First-principles data

Formula & Method & Remark & Static relative permittivity ε$_{r}$ \\
\hline
amorphous Si49Al32P19 oxide & r2SCAN & a learned potential made the glass & 4.47 \\
non-crystalline In$_{21}$Ge$_{8.1}$Sn$_{4.8}$Si$_{2.9}$O$_{63.2}$ & r2SCAN & a learned potential made the glass & 12.4 \\
amorphous As50Ge14Sb5Se31 & r2SCAN & a learned potential made the glass & 14.1 \\
amorphous Ta53Ga19Ge17Zr11 oxide & r2SCAN & a learned potential made the glass & 15.2 \\
non-crystalline GeAsSbS (atomic ratio Ge:As:Sb:S = 10:11:17:62) & r2SCAN & a learned potential made the glass & 11.2 \\
non-crystalline La$_{19}$Hf$_{17.5}$O$_{63.5}$ & r2SCAN & a learned potential made the glass & 21.4 \\
non-crystalline Zn$_{24.4}$Sn$_{10.7}$Ga$_{7.7}$O$_{57.3}$ & r2SCAN & a learned potential made the glass & 16.3 \\
non-crystalline silicon dioxide & r2SCAN & a learned potential made the glass & 3.70 \\
non-crystalline Y–O–N (40.8 at.% Y, 55 at.% O and 4.1 at.% N) & r2SCAN & a learned potential made the glass & 18.9 \\
amorphous La56Nb36Hf8 oxide & r2SCAN & a learned potential made the glass & 22.6 \\
amorphous Sn31Zn30Si24Ga15 oxide & r2SCAN & a learned potential made the glass & 10.6 \\
amorphous Sn42In27Si25Zn6 oxide & r2SCAN & a learned potential made the glass & 11.5 \\
non-crystalline BC:H (25 at.% B, 48 at.% C and 27 at.% H, ρ = 2.213 g/cm³) & r2SCAN & a learned potential made the glass & 11.3 \\
amorphous Al46Hf32Si22 oxide & r2SCAN & a learned potential made the glass & 10.1 \\
non-crystalline Si$_{17.4}$Al$_{8.7}$Ti$_{8.7}$O$_{65.2}$ & r2SCAN & a learned potential made the glass & 6.74 \\
amorphous Zr35Hf34Y31 oxide & r2SCAN & a learned potential made the glass & 20.8 \\
amorphous Si71La18B11 oxynitride with 27% N & r2SCAN & a learned potential made the glass & 8.35 \\
non-crystalline In$_{23}$Sn$_{14.1}$O$_{62.8}$ & r2SCAN & a learned potential made the glass & 15.4 \\
non-crystalline Si$_{30.4}$Na$_{5.8}$O$_{63.8}$ & r2SCAN & a learned potential made the glass & 4.30 \\
a-HZO (Hf:Zr = 64:36) & r2SCAN & a learned potential made the glass & 21.1 \\
non-crystalline Sn$_{17.6}$Zn$_{17.6}$W$_{3.1}$O$_{61.8}$ & r2SCAN & a learned potential made the glass & 14.8 \\
non-crystalline Hf$_{31}$Mg$_{3.4}$O$_{65.5}$ & r2SCAN & a learned potential made the glass & 19.5 \\
non-crystalline Hf$_{22.7}$Si$_{10.7}$O$_{66.7}$ & r2SCAN & a learned potential made the glass & 13.1 \\
non-crystalline Si$_{19.2}$Al$_{13.7}$Ca$_{4.1}$O$_{63}$ & r2SCAN & a learned potential made the glass & 6.19 \\
non-crystalline Si–Al–O–N (32.5 at.% Si, 6.6 at.% Al, 32.9 at.% O and 28 at.% N) & r2SCAN & a learned potential made the glass & 6.36 \\
non-crystalline GeAsSe (atomic ratio Ge:As:Se = 29:25:46) & r2SCAN & a learned potential made the glass & 11.9 \\
amorphous Si31Al29B29La11 oxynitride with 48% N & r2SCAN & a learned potential made the glass & 8.81 \\
non-crystalline Ta$_{25.8}$Sc$_{3.9}$O$_{70.3}$ & r2SCAN & a learned potential made the glass & 17.5 \\
non-crystalline Zr$_{23}$La$_{8.6}$Ta$_{2.7}$O$_{65.7}$ & r2SCAN & a learned potential made the glass & 23.5 \\
amorphous Sn39Zn34Ga14Mg13 oxide & r2SCAN & a learned potential made the glass & 14.5 \\
non-crystalline Hf$_{27.9}$La$_{4.4}$Si$_{1.7}$O$_{65.9}$ & r2SCAN & a learned potential made the glass & 18.9 \\
non-crystalline SbSeS (atomic ratio Sb:Se:S = 9:40:51) & r2SCAN & a learned potential made the glass & 8.32 \\